Calculated properties

Within r2SCAN+SOC, Ag$_{2}$HgGeS$_{2}$Te$_{2}$ (space group Fmm2) is found to have an average DOS within approximately ±0.2 eV of the Fermi level of 0.041 states/eV per atom. Within HSEsol, ordered Hf$_{0.5}$Zr$_{0.5}$Pd$_{2}$ (space group F-43m) is found to have an average DOS within approximately ±0.2 eV of the Fermi level of 0.572 states/eV per atom. V2In (space group I4/mmm) (-3% biaxial strain in the (001) plane, other dimensions held) was studied in N12, where its average DOS within approximately ±0.2 eV of the Fermi level equals 0.668 states/eV per atom, its avg. Fermi velocity v$_{F}$ equals 3.621 10⁵ m/s, its elastic strain energy equals 34.07 meV per atom and its mean in-plane stress σ$_{∥}$ (positive = tensile) equals -11.95 GPa. Within DFT-r2SCAN, HfTiMoCu (space group F-43m) is found to have an average DOS within approximately ±0.2 eV of the Fermi level of 0.725 states/eV per atom, an avg. Fermi velocity v$_{F}$ of 3.875 10⁵ m/s, a direction-averaged Drude plasma frequency of 4.548 eV and a direction-averaged ρλ of 10.13 10⁻¹⁶ Ω m². BaAlZn$_{2}$Ga$_{2}$ (space group P-3m1) was studied in PBEsol+D3(BJ) (remark: doubtful), where its average DOS within approximately ±0.2 eV of the Fermi level equals 0.446 states/eV per atom. Within DFT-PBEsol, Sr2Ag2Al (space group Immm) is found to have an average DOS within approximately ±0.2 eV of the Fermi level of 0.571 states/eV per atom, a Hill-averaged shear modulus G$_{H}$ of 19.05 GPa, a polycrystalline Young's modulus (Hill) of 49.87 GPa, a direction-averaged Drude plasma frequency of 3.947 eV, a direction-averaged ρλ of 18.00 10⁻¹⁶ Ω m² and a ν$_{H}$ of 0.309. Within DFT-r2SCAN, SrPt$_{2}$Hg$_{3}$ (space group P6/mmm) is found to have an average DOS within approximately ±0.2 eV of the Fermi level of 0.381 states/eV per atom, a Hill-averaged shear modulus G$_{H}$ of 23.46 GPa, a polycrystalline Young's modulus (Hill) of 64.63 GPa, an elastic tensor component C$_{11}$ of 97.74 GPa, an elastic tensor component C$_{12}$ of 65.93 GPa and an elastic tensor component C$_{13}$ of 85.83 GPa. Within optPBE-vdW, Gd$_{3}$GaC (space group Pm-3m) is found to have an average DOS within approximately ±0.2 eV of the Fermi level of 0.496 states/eV per atom, a DOS spin polarization near E$_{F}$ of -20.09 % and a maximum spin magnetic moment on a single atom of 6.801 Bohr magnetons. Within OFR2, TiNbMo$_{3}$ (space group R3m) is found to have an average DOS within approximately ±0.2 eV of the Fermi level of 0.683 states/eV per atom. Within r2SCAN+rVV10, T′-La2PdO4 (space group I4/mmm) is found to have an average DOS within approximately ±0.2 eV of the Fermi level of 0.452 states/eV per atom. Within rMS-RPBEl, IST (space group P-3m1) is found to have an average DOS within approximately ±0.2 eV of the Fermi level of 0.301 states/eV per atom. Within r2SCAN+SOC, Hf$_{3}$NbGa$_{2}$N$_{2}$ (space group P3m1) is found to have an average DOS within approximately ±0.2 eV of the Fermi level of 0.418 states/eV per atom. Within r2SCAN+SOC, ordered Zr$_{0.5}$Ti$_{0.5}$SeTe (space group P3m1) is found to have an average DOS within approximately ±0.2 eV of the Fermi level of 0.302 states/eV per atom. NiAg$_{7}$ (space group Fm-3m) was studied in DFT (LDA), where its average DOS within approximately ±0.2 eV of the Fermi level equals 0.294 states/eV per atom. Within WC, Ir$_{5}$Al$_{4}$Ge (space group P4/mmm) (+2% uniaxial strain along [110]) is found to have an average DOS within approximately ±0.2 eV of the Fermi level of 0.366 states/eV per atom. CMoNZr2 (space group No. 5) was studied in DFT-PBEsol, where its average DOS within approximately ±0.2 eV of the Fermi level equals 0.403 states/eV per atom, its Hill-averaged shear modulus G$_{H}$ equals 123.8 GPa, its polycrystalline Young's modulus (Hill) equals 316.6 GPa, its ν$_{H}$ equals 0.278, its polycrystalline longitudinal sound velocity equals 7.281 km/s and its v$_{t}$ (polycrystal) equals 4.035 km/s. CsKO$_{2}$Cl (space group Cm) (on the lattice of CsRbO2Cl) was studied in DFT-HSE06, where its average DOS within approximately ±0.2 eV of the Fermi level equals 0.965 states/eV per atom. Within DFT (LDA), Ti3Au2Ga (space group P4/mmm) (on the lattice of Ti3Pt2Ga) is found to have an average DOS within approximately ±0.2 eV of the Fermi level of 0.973 states/eV per atom. L12 AuPd$_{3}$ was studied in DFT-HSE06, where its average DOS within approximately ±0.2 eV of the Fermi level equals 0.761 states/eV per atom and its avg. Fermi velocity v$_{F}$ equals 3.991 10⁵ m/s. Within optPBE-vdW, La$_{3}$AuGa$_{2}$ (space group P4/mmm) (-1.5% biaxial strain in the (001) plane) is found to have an average DOS within approximately ±0.2 eV of the Fermi level of 0.991 states/eV per atom, an elastic strain energy of 1.418 meV per atom and a mean in-plane stress σ$_{∥}$ (positive = tensile) of -0.376 GPa. Sr$_{2}$FeO$_{2}$F$_{2}$ (space group I4/mmm) was studied in PBEsol+SOC, where its average DOS within approximately ±0.2 eV of the Fermi level equals 0.330 states/eV per atom, its maximum spin magnetic moment on a single atom equals 2.938 Bohr magnetons and its maximum absolute local orbital moment equals 0.042 Bohr magnetons. ordered MoGe$_{0.5}$Sn$_{0.5}$ (space group R-3m) was studied in rev-vdW-DF2, where its average DOS within approximately ±0.2 eV of the Fermi level equals 0.853 states/eV per atom. Within DFT-r2SCAN, PdCuIn$_{2}$ (space group P4/mmm) is found to have an average DOS within approximately ±0.2 eV of the Fermi level of 0.263 states/eV per atom, an avg. Fermi velocity v$_{F}$ of 10.23 10⁵ m/s, a direction-averaged Drude plasma frequency of 7.098 eV, an unscreened plasma energy in the basal plane of 7.152 eV, a c-axis Drude plasma frequency of 6.989 eV and a direction-averaged ρλ of 11.44 10⁻¹⁶ Ω m². Nb$_{2}$Ru (space group P-3m1) (at 6 GPa) was studied in DFT (LDA), where its average DOS within approximately ±0.2 eV of the Fermi level equals 0.490 states/eV per atom.